Computed values

With PBEsol, we obtain for Hf4AuSiC2 [No. 38] a density of states N(E) averaged over approximately EF ± 0.4 eV of 0.447 states/eV per atom. With r2SCAN, we obtain for a neutral aluminum vacancy (site 1 of 3) in Sr2CaAg2Al7 [No. 12] (36-atom supercell) a density of states N(E) averaged over approximately EF ± 0.4 eV of 0.409 states/eV per atom. Calculations on 1T-silicon ditelluride [No. 164] with HSE06 yield a density of states N(E) averaged over approximately EF ± 0.4 eV of 0.292 states/eV per atom. With r²SCAN+rVV10, we obtain for substitutional silver on the indium site in YCo2In [No. 51] (1-in-8 replacement) a density of states N(E) averaged over approximately EF ± 0.4 eV of 0.652 states/eV per atom, a degree of spin polarisation around EF of -30.05 % and a largest atomic spin magnetic moment of 1.936 μB. Calculations on substitutional zinc on the iridium site (next to 1 Cr and 11 Ir) in CrIr8 [No. 139] (1-in-24 replacement) with HSE06 yield a density of states N(E) averaged over approximately EF ± 0.4 eV of 0.682 states/eV per atom. With r²SCAN+rVV10, we obtain for Fe5Ga [C2/m] a density of states N(E) averaged over approximately EF ± 0.4 eV of 0.541 states/eV per atom, a degree of spin polarisation around EF of -38.84 % and a largest atomic spin magnetic moment of 2.821 μB. Calculations on a substitutional rhodium dopant in fcc nickel (1-in-27 replacement) with PBEsol yield a density of states N(E) averaged over approximately EF ± 0.4 eV of 1.491 states/eV per atom, a degree of spin polarisation around EF of -63.01 % and a largest atomic spin magnetic moment of 0.700 μB. Calculations on Ca2PtPdSn4 [Amm2] with optB86b-vdW yield a density of states N(E) averaged over approximately EF ± 0.4 eV of 0.356 states/eV per atom. With PBEsol, we obtain for substitutional lanthanum on the uranium site (18-fold site) in UCo4B [No. 191] (1-in-6 replacement) (remark: doubtful) a density of states N(E) averaged over approximately EF ± 0.4 eV of 1.187 states/eV per atom, a degree of spin polarisation around EF of -30.76 %, a net magnetic moment of the simulation cell (spin only) of 5.993 μB and a largest atomic spin magnetic moment of 1.182 μB. Calculations on Zr substituting for V in VSiSb [P4/nmm] (1 in 8) with TPSS yield a density of states N(E) averaged over approximately EF ± 0.4 eV of 0.334 states/eV per atom. Calculations on a neutral Fe vacancy in ZrFeCo4 [F-43m] (24-atom cell) with HSE12s yield a density of states N(E) averaged over approximately EF ± 0.4 eV of 0.294 states/eV per atom, a degree of spin polarisation around EF of 9.98 %, a net magnetic moment of the simulation cell (spin only) of 37.88 μB and a largest atomic spin magnetic moment of 3.484 μB. Calculations on BaCaMgAu2 [No. 119] with LDA yield a density of states N(E) averaged over approximately EF ± 0.4 eV of 0.619 states/eV per atom.